Calculated properties

compound & symmetry & system & method & remark & result & experimental value \\
\hline
RbI & P63/mmc & at 1 GPa, started as P63/mmc & MACE-MPA-0+D3(BJ) (machine-learned potential) & - & Voigt–Reuss–Hill shear modulus 5.92 GPa; E$_{Hill}$ 15.69 GPa; C11 18.67 GPa; C12 12.95 GPa; C13 12.20 GPa; C33 23.54 GPa & RbI (NaCl structure, Fm-3m) at ambient pressure: Young's modulus 13.04 GPa (polycrystal, 298 K, Voigt-Reuss-Hill average of single-crystal constants, from single-crystal elastic constants); RbI (rock salt, Fm-3m) at ambient pressure: shear modulus 4.99 GPa (295 K, Hill average of measured single-crystal constants, ultrasonic pulse) \\
Au-Cu-Sn compound AuCu$_{5}$Sn$_{6}$ & P-3m1 & - & PET-OMat-S (machine-learned potential) & - & Voigt–Reuss–Hill shear modulus 28.02 GPa; E$_{Hill}$ 74.45 GPa; C11 104.2 GPa; C12 62.69 GPa; C13 51.43 GPa; C33 111.5 GPa & - \\
zinc-blende GeSi & - & - & PBEsol & - & Voigt–Reuss–Hill shear modulus 54.87 GPa; E$_{Hill}$ 132.9 GPa; C11 131.7 GPa; C12 49.08 GPa; C44 66.37 GPa & - \\
SSe$_{2}$TeZn$_{4}$ & Cm & - & PET-OMAD-S (machine-learned potential) & - & Voigt–Reuss–Hill shear modulus 27.86 GPa; E$_{Hill}$ 72.55 GPa; Poisson's ratio (Hill) 0.302; isotropic aggregate V$_{P}$ 4.317 km s⁻¹; speed of sound (shear waves, polycrystal) 2.300 km s⁻¹; Debye temperature from elastic wave velocities 269.7 K & - \\
nickel tin antimonide (Ni$_{3}$Sn$_{2}$Sb$_{2}$) & C2/m & - & PET-OMat-S (machine-learned potential) & - & Voigt–Reuss–Hill shear modulus 39.18 GPa; E$_{Hill}$ 103.3 GPa; Poisson's ratio (Hill) 0.318; isotropic aggregate V$_{P}$ 4.172 km s⁻¹; speed of sound (shear waves, polycrystal) 2.155 km s⁻¹; Debye temperature from elastic wave velocities 271.7 K & - \\
zirconium titanium tantalum nitride (ZrTi$_{3}$TaN$_{5}$) & I4mm & - & MACE-MPA-0 (machine-learned potential) & - & Voigt–Reuss–Hill shear modulus 121.2 GPa; E$_{Hill}$ 315.5 GPa; C11 448.9 GPa; C12 240.0 GPa; C13 151.8 GPa; C33 411.9 GPa & - \\
MgTe (magnesium telluride) & Fm-3m & - & PBEsol & - & Voigt–Reuss–Hill shear modulus 33.21 GPa; E$_{Hill}$ 81.63 GPa; C11 100.5 GPa; C12 25.09 GPa; C44 30.51 GPa & - \\
Mg$_{6}$NPZn$_{2}$ & P4/mmm & constrained to the Mg$_{6}$Zn$_{2}$BN lattice & PET-OMat-S (machine-learned potential) & - & Voigt–Reuss–Hill shear modulus 37.13 GPa; E$_{Hill}$ 97.24 GPa; C11 173.2 GPa; C12 42.08 GPa; C13 42.30 GPa; C33 165.6 GPa & - \\
AsBIn$_{2}$P$_{2}$ & I-4m2 & - & PBEsol & - & Voigt–Reuss–Hill shear modulus 32.32 GPa; E$_{Hill}$ 85.43 GPa; C11 119.2 GPa; C12 49.72 GPa; C13 61.56 GPa; C33 139.3 GPa & - \\
Cu & Fm-3m & - & PBE & doubtful & Voigt–Reuss–Hill shear modulus 52.60 GPa; E$_{Hill}$ 140.8 GPa; C11 182.0 GPa; C12 127.5 GPa; C44 81.59 GPa; Poisson's ratio (Hill) 0.339 & shear modulus 48.3 GPa (293 K, 99.9% purity), Young's modulus 117 GPa (fcc), C11 170 GPa (fcc, single crystal, listed beside 0 K calculations), C12 121.4 GPa (cubic, single crystal, 298 K), C44 75.3 GPa (fcc), Poisson's ratio 0.33 (fcc, polycrystal) \\
Mg$_{7}$Se$_{6}$Te$_{2}$Zn & Amm2 & - & PET-OMat-S (machine-learned potential) & - & Voigt–Reuss–Hill shear modulus 15.98 GPa; E$_{Hill}$ 42.56 GPa; Poisson's ratio (Hill) 0.332; isotropic aggregate V$_{P}$ 4.231 km s⁻¹; speed of sound (shear waves, polycrystal) 2.123 km s⁻¹; Debye temperature from elastic wave velocities 232.8 K & - \\
Ta6WC7 & C2/m & - & MACE-MPA-0 (machine-learned potential) & - & Voigt–Reuss–Hill shear modulus 199.6 GPa; E$_{Hill}$ 510.9 GPa; Poisson's ratio (Hill) 0.280; isotropic aggregate V$_{P}$ 6.716 km s⁻¹; speed of sound (shear waves, polycrystal) 3.712 km s⁻¹; Debye temperature from elastic wave velocities 552.2 K & - \\